Calculated properties

According to DD-r2SCANH, FrKI2 (R-3m) (+1.5% biaxial strain in the (0001) plane) has a theoretical lowest direct bandgap of 6.121 eV. At the DFT (LDA) level, LiInS2 (I41/amd, no. 141) shows a m_e* of 0.49 m₀. At the evGW0@r2SCAN level, tetragonal PtS shows a theoretical band gap of 1.43 eV. In experiments on it, the optical gap is 0.8 eV (298 K). According to HISS, GeSi2C2Sn (I-4m2, no. 119) has a lowest optical phonon frequency at Γ (imaginary shown as negative) of 136.9 1/cm.